Simulation summary

[LAK on r²SCAN geometries] F-43m SiGe containing 7.3×10²⁰ cm⁻³ of Bi_Ge defects (3.12% of Ge sites), ordered alloy, periodically repeated neutral dopants, lattice constants fixed at the undoped r2SCAN values, no SOC (remark: the same calculation in HSE06 missed its lab check): theoretical ΔEg on doping (host-like band edges) = -0.063 eV
[r²SCAN + T-matrix and Boltzmann transport] beta-silicon nitride, O_N, N(2c) site on the C3 axis, q = +1, no phonon–carrier scattering, n_def = 1×10²⁰ cm⁻³, T = 300 K, BTE-RTA (remark: this method missed its lab check on dopants that give free carriers; the defect's scattering is probably a little low; this method makes the pure crystal's conductivity far too high): phonon frequency at 50% cumulative lattice thermal conductivity = 4.7 THz, phonon MFP Λ at κ_cum/κL = 50% = 290 nm
[HSE06 (relaxed in HSE06)] interstitial hydrogen in amorphous indium gallium oxide (In:Ga = 1:5), independent structural model 7 with 180 atoms (remark: a learned potential made the glass; not checked against measurements; the RPA puts such levels lower in energy): +1/-1 charge-state transition level measured downward from the CBM (each charge at its preferred site, non-hydride configurations excluded at -1) = -0.46 eV, thermodynamic (+1/-1) level measured downwards from the conduction band minimum, with the site optimized separately for each charge state = -0.34 eV
[ωB97X-D3(BJ)] gas-phase oxidative addition Ir(C2H4)Cp + CH3OH → IrH(C2H4)(CH3O)Cp: ΔrS(298 K, 1 bar) = -176.2 J/(mol K), ΔZPE_rxn = 5.2 kJ/mol
[rev-vdW-DF2//r²SCAN+rVV10] Cu(111) (clean surface), reaction [C11H19O2]* + HfCp(NMe2)3 → NMe2* + [C11H19O2]Hf(C5H5)(NMe2)2* (HfCp(NMe2)3 = (cyclopentadienyl)tris(dimethylamido)hafnium) at a full inhibitor layer of 2,2,6,6-tetramethyl-3,5-heptanedione (enol) (bound by Hthd → C11H19O2* + ½ H2; 1.3 per nm²), slab cell with a surface area of 1.48 nm² (remark: not checked against measurements; from a constrained structure, not a true saddle; the top may be a constrained point on the way into the layer): transition-state energy relative to the separated reactants = 0.89 eV, surface reaction barrier starting from the adsorbed state = 1.67 eV
[DFT (r2SCAN)] Ca2MgPd2 (Immm) (remark: not checked against measurements): EPC constant λ = 0.169, λtr (∥ a) = 0.161, b-axis transport EPC constant = 0.173, transport electron-phonon coupling constant λtr along c = 0.163, logarithmic average phonon frequency ω_log = 13.9 meV
[DFT (r2SCAN)] amorphous ternary oxide containing indium and gallium in a mole ratio of 1 to 1, O atom (neighbours In at 2.11 Å (which has 5 O), In at 2.21 Å (5 O), In at 2.21 Å (6 O), In at 2.34 Å (7 O); 2.97 Å from the defect) at an O vacancy holding two H (charge +1; as H2; the missing O was bonded to 1 In and 2 Ga; nearest metals Ga at 1.8 Å, In at 2.1 Å, Ga at 3.0 Å, Ga at 3.0 Å and Ga at 3.2 Å) (remark: a learned potential made the glass; it may ionize in a larger cell; this form is never the stable one in HSE06): s-orbital spin population in the atom's PAW sphere = 0.009 electrons, p-orbital spin population in the atom's PAW sphere = 0.066 electrons
[DFT (r2SCAN)] InGaZnO₄ (amorphous, quench rate = 3 K/ps), Ga atom (with a share of the trapped electrons; neighbours O at 1.93, 2.02, 2.04 and 2.09 Å; nearest metal In at 2.76 Å; 3.01 Å from the defect) at interstitial H (charge -1; as a hydroxyl; nearest metals Zn at 2.3 Å, Zn at 2.5 Å, In at 2.6 Å, In at 2.6 Å and Ga at 3.0 Å) (remark: not checked against measurements; a learned potential made the glass; it may ionize in a larger cell; metals trap two of the electrons, and in HSE06 such forms are almost never as stable as charge +1; without the cell's charged background, about 0.2 eV higher per unit of positive charge; with the core hole its sign may differ): initial-state gallium 1s core-electron binding energy minus its mean value in the film without defects = 0.13 eV, initial-state contribution to the Ga 1s binding energy shift, referenced to the same atom with no defect present = -0.07 eV
[DFT (r2SCAN)] amorphous In-Ga-Zn-O (In:Ga:Zn = 5:1:6), O atom (bonded to 1 In, 1 Ga and 1 Zn at 1.81 to 2.08 Å), non-defective cell, melt-quench realization 4 (remark: such values missed their lab check; a learned potential made the glass): nuclear quadrupole coupling constant C_Q of ¹⁷O = 5.26 MHz, EFG tensor asymmetry = 0.16
[r²SCAN+rVV10] (010) slab in vacuum with 12 cation layers cleaved from bulk θ-Al₂O₃ (space group C2/m), hkl relative to a 11.8 Å × 2.9 Å × 5.6 Å cell, unpassivated (remark: not checked against measurements; the k-mesh can miss a band edge): depth of the bulk conduction band minimum below the higher of the two surface vacuum levels = 2.10 eV, Eea relative to the bulk conduction-band edge (face with the lower vacuum energy) = 1.96 eV
[RPBE] non-defect Hf-O bond near the interface of a-InGaZn₄O₇ covered by a-HfO₂, 0.9 Å into the amorphous HfO2 from interface 1, total charge 0, reaction: Hf-O + H2 → Hf-H + H-O (remark: one path at one site in one model; the reactants have a lower arrangement; not checked against measurements): ETS − EIS = 0.26 eV, total-energy change from initial to final state = -0.53 eV
[TASK] interstitial H near the interface of nitrided SiO2 on the polar faces of 4H-SiC, 1.0 Å into the 4H-SiC from interface 1, the Si face, (0001), of 4H-SiC against nitrided SiO2, bonded to 1 C + 1 Si at charge +1, bonded to 2 Si at charge -1 (remark: one site in one model; a metastable level in HSE06; its depth differs with its charge; the same calculation in HSE06 missed its lab check): ε(0/-1) − E_VBM, 4H-SiC = 1.30 eV
[DFT (r2SCAN)] tetragonal (P42/nmc) Hf0.5Zr0.5O2 with Ge on 3.12% of the cation sites and Ti on 3.12% of the cation sites, stress-free, one quasi-random Hf15Zr15GeTiO64 cell (remark: not checked against measurements; the cell is held, and may deform if free): orientationally averaged ε∞ = 4.90
[transition-state theory on CCSD(T)//PBE0-D3(BJ)] gas-phase reaction Rh(C5Me5)(CO)2 + NH3 → Rh(NH2)(CO)2 + C5Me5H (remark: not checked against measurements; the saddle lies below the separated products; the barrier from the reactants' complex may be much higher): common logarithm of the pseudo-unimolecular rate constant in s⁻¹ at 200 °C with the co-reactant at 100 Pa = -14.8, common logarithm of the pseudo-unimolecular rate constant in s⁻¹ at 300 °C with the co-reactant at 100 Pa = -11.9, common logarithm of the pseudo-unimolecular rate constant in s⁻¹ at 400 °C with the co-reactant at 100 Pa = -9.8
[CCSD(T)//ωB97X-D3(BJ)] vapor-phase conversion of SiH(CH₃)₃ and AlCl₃ into SiHCl(CH₃)₂ and Al(CH₃)Cl₂ by exchange of ligands (remark: not checked against measurements): 298 K reaction enthalpy = 34.8 kJ/mol
[r²SCAN molecular dynamics] Si(100)-(2×1), with one H on each dimer atom, then modified (H replaced by Cl: 3.4 per nm²), recoil ejection of SiCl from the surface, kick along the outward normal to the group SiCl as a whole, which has 3 Si-Si bonds to the surface and whose Si lies 1.96 Å below the highest atom, 1.18 nm² cell at 0 K, one trajectory after a recoil of 10.13 eV: SiCl center-of-mass kinetic energy along the surface normal at 111.6 fs = 1.04 eV, SiCl center-of-mass kinetic energy along the surface normal at 140.2 fs = 0.81 eV
[DFT (r2SCAN)] rhombohedral lanthanum aluminate (R3̄c), nearest-neighbor Va_La–Va_O pair, global-minimum configuration found for each charge state (remark: rough, as the host's stress is far from linear; not checked against measurements): charge-state -1 relaxation volume, Fermi level pinned to the valence band edge = -1.3 Å^3, V_rel (q = -1, EF = CBM) = -0.3 Å^3, change in formation energy per unit tensile biaxial strain in the (001) plane for charge state -1 with the Fermi level at the valence band maximum = 87 meV/%, rate of change of the formation energy with uniaxial-stress tensile strain along [100], q = -1, Fermi energy at the valence band edge, lowest value over orientations = -37 meV/%, max ∂E_form/∂ε for [100] uniaxial stress, tension positive, maximum taken over orientations, charge state q = -1, εF = VBM = 48 meV/%
[ωB97M-V//PBE0-D3(BJ)] the gas-phase reaction Pd(MeCp)(allyl) → Pd(allyl) + MeCp (remark: not checked against measurements; unsure, as CCSD(T) disagrees): ΔH_diss(298 K) of the bond = 292.5 kJ/mol, ΔrG (298 K, 1 bar) = 230 kJ/mol, ΔrG (500 K, 1 bar) = 188 kJ/mol, ΔrG (700 K, 1 bar) = 145 kJ/mol
[LAK + Boltzmann transport with a constant relaxation time] Mo3S4 (R-3), r2SCAN structure (remark: the same calculation in r2SCAN missed its lab check on Hall coefficients for a constant mean free path; the mean Hall coefficient's sign depends on the scattering that is assumed): ordinary Hall coefficient for B ∥ a and ωcτ ≪ 1 at 295 K (RH < 0 for electrons) = -2.41 ×10⁻¹⁰ m³/C, ordinary part of the weak-field Hall coefficient at 295 K for H//c (RH < 0 if electron-like) = 16.0 ×10⁻¹⁰ m³/C, ordinary Hall effect (OHE) coefficient averaged over orientations at 295 K (weak field, negative for electrons) = 3.72 ×10⁻¹⁰ m³/C
[PBE0-D3(BJ)] gas-phase reaction GaH2(OtBu) → GaH2(OH) + Me2C=CH2 (remark: not checked against measurements): ΔH_298K for the reaction = 61.6 kJ/mol, ΔS_rxn at 298 K and 1 bar = 173 J/(mol K)
[transition-state theory on r²SCAN+rVV10] bare Si-Co-Si-terminated CoSi₂(111) surface, reaction MoO2Cl2 → MoOCl2* + O*, 1.10 nm² supercell, gas pressure 10 Pa (remark: this method missed its lab check on sticking probabilities; a higher saddle may lie on the way; other bonds change too; the adsorbed molecule has a nearly broken bond; with estimated vibrations): log10 of the pre-exponential factor for the reaction from the adsorbed state in s⁻¹ at 250 °C = 12.6, log10 of the forward rate constant from the adsorbed state (s⁻¹) at 250 °C = 3.2
[DFT (r2SCAN)] Ta4N5 (I4/m), Ag on N's site, the lowest of the inequivalent sites: partial charge on silver from Bader analysis = -0.13 e, atomic magnetic moment of silver = 0.0 μ_B, relaxation volume = 7.4 Å^3, shortest Ag-N interatomic distance = 2.36 Å, shortest Ag-Ta interatomic distance = 2.67 Å
[transition-state theory on rev-vdW-DF2//r²SCAN+rVV10] (3 NH₂ + 1 NH₃) per 4 top Al atoms on AlN(0001), reaction N-H* + Hf(MeCp)2Me2 → N-Hf(MeCp)2Me* + CH4 (with that N pulled off the surface in the product's settled form, so that the unit has no bond to the surface; Hf(MeCp)2Me2 = dimethylbis(methylcyclopentadienyl)hafnium), 1.00 nm² supercell, gas pressure 10 Pa (remark: this method missed its lab check on sticking probabilities; the polar slab has an unscreened field; the saddle covers only part of the step): activation energy for reaction out of the adsorbed state from the Arrhenius equation at 250 °C = 2.01 eV, log10 of the forward rate constant from the adsorbed state (s⁻¹) at 250 °C = -7.9, log10 of the reaction probability per impingement at T = 250 °C = -20.1
[r²SCAN+rVV10] InMe3 adsorbed on bare TiN(111), ending in Ti, coverage 1.08 per nm², reacted: split into InCH3 (on Ti) and 2 × CH3 (on Ti), 2 In-C bonds opened (remark: may include a change of the slab's magnetic state; the slab's magnetism is unchecked; the slab's magnetism is probably much exaggerated): shortest In-Ti bond length between adsorbate and surface = 2.84 Å, shortest C-Ti bond length between adsorbate and surface = 2.34 Å, shortest H-Ti bond length between adsorbate and surface = 2.19 Å